First-principles data

Formula & System & Method & Remark & O 1s binding energy shift in the initial-state approximation, relative to the O mean in the pristine film [eV] & Change in the atom's initial-state O 1s binding energy on introducing the defect [eV] \\
\hline
InGaZnO$_{4}$ quenched into the amorphous state at 3 K ps⁻¹ & O atom (bonded to 2 In, 1 Ga and 1 Zn; 3.96 Å from the defect) at interstitial H (charge +1; as a hydroxyl; nearest metals Ga at 2.5 Å, Ga at 2.6 Å, In at 2.6 Å, In at 2.7 Å and In at 2.7 Å) & DFT (r2SCAN) & not checked against measurements; a learned potential made the glass; without the cell's charged background, about 0.2 eV higher per unit of positive charge; with the core hole its sign may differ & -0.10 & 0.07 \\
In-Ga-Zn oxide (amorphous, 10:1:1 metal atomic ratio) & O atom (bonded to 4 In; 3.66 Å from the defect) at interstitial H (charge -1; as a hydroxyl; nearest metals In at 2.6 Å, Ga at 2.6 Å, Ga at 2.8 Å, In at 2.8 Å and In at 3.1 Å) & DFT (r2SCAN) & not checked against measurements; a learned potential made the glass; it may ionize in a larger cell; metals trap two of the electrons, and in HSE06 such forms are almost never as stable as charge +1; includes a lasting rearrangement of the glass; without the cell's charged background, about 0.2 eV higher per unit of positive charge; with the core hole its sign may differ & 0.64 & -0.58 \\
In-Ga-Zn oxide (amorphous, 2:2:1 metal atomic ratio) & O atom (bonded to 2 In and 2 Ga; to 1 In and 2 Ga without the defect; 3.87 Å from the defect) at interstitial H (charge +1; as a hydroxyl; nearest metals Zn at 2.4 Å, In at 2.6 Å, In at 2.7 Å, Zn at 2.8 Å and Ga at 2.9 Å) & DFT (r2SCAN) & not checked against measurements; a learned potential made the glass; without the cell's charged background, about 0.2 eV higher per unit of positive charge; with the core hole its sign may differ & 0.10 & 0.24 \\
In-Ga-Zn oxide (amorphous, 3:1:1 metal atomic ratio) & O atom (bonded to 3 In and 1 Zn; 3.40 Å from the defect) at an O vacancy holding one H (charge -1; as H on metal; the missing O was bonded to 2 In and 2 Zn; nearest metals Ga at 1.6 Å, In at 1.6 Å, Zn at 2.1 Å, Ga at 3.2 Å and Zn at 3.4 Å) & DFT (r2SCAN) & not checked against measurements; a learned potential made the glass; it may ionize in a larger cell; metals trap two of the electrons, and in HSE06 such forms are almost never as stable as charge +1; without the cell's charged background, about 0.2 eV higher per unit of positive charge; with the core hole its sign may differ & -0.58 & -0.26 \\